Simulation summary

Within r²SCAN+rVV10, the reaction Mo(CO)3(cht·H)* + H2 → MoH(CO)3(cht·H)* + H* (with that H on an atom that held the fragment) on methylated amorphous SiO2 (a model of SiOCH), with 2.8 Si-CH3 and 1.4 OH per nm², carrying the product of O-H* + Mo(cht)(CO)3 → O-Mo(CO)3(cht·H)* (lateral cell area: 1.45 nm²) (remark: one patch of a glass that a learned potential made; the precursor's own reaction is doubtful; the slab may have a lower form) is found to have a Bader charge of the reacting O atom at the transition state of -1.48 e and a Bader charge of the reacting Mo atom at the transition state of 1.50 e. Within transition-state theory on rev-vdW-DF2//r²SCAN+rVV10, the reaction HfCp2Me2 → C12H15Hf* + H* (by C-H scission; HfCp2Me2 = bis(cyclopentadienyl)dimethylhafnium) at a full inhibitor layer of bis(dimethylamino)dimethylsilane (bound by SiMe2(NMe2)2 → SiC6H17N2* + ½ H2; 1.9 per nm²) on clean Ru(0001) (1.57 nm² surface unit cell, gas-phase pressure of 10 Pa) (remark: not checked against measurements; an unconfirmed saddle; assumes that the H is carried off; the inhibitors move aside, over an unknown barrier; with estimated vibrations) is found to have a log10 of the net rate per site in s⁻¹, ignoring competing reactions (150 °C) of -13.6, a log10 of the net rate per site in s⁻¹, ignoring competing reactions (250 °C) of -11.6 and a log10 of the net rate per site in s⁻¹, ignoring competing reactions (350 °C) of -10.3.